[HSE06 on r2SCAN geometries] amorphous InGaZnO4 generated with a cooling rate of 3 K/ps, O atom (neighbours Ga at 1.85 Å (which has 4 O), Zn at 1.96 Å (3 O), Zn at 1.99 Å (5 O); 2.73 Å from the defect) at an O vacancy (charge +1; the missing O was bonded to 1 In, 1 Ga and 1 Zn; nearest metals In at 1.8 Å, Ga at 2.2 Å, Zn at 2.2 Å, Zn at 2.8 Å and Ga at 3.0 Å) (remark: not checked against measurements; a learned potential made the glass; it may ionize in a larger cell; this form is never the stable one in HSE06): isotropic ¹⁷O hyperfine coupling = -88.0 MHz, principal ¹⁷O hyperfine value (smallest in size) = -79.0 MHz, principal ¹⁷O hyperfine value (middle in size) = -79.0 MHz, principal ¹⁷O hyperfine value (largest in size) = -106 MHz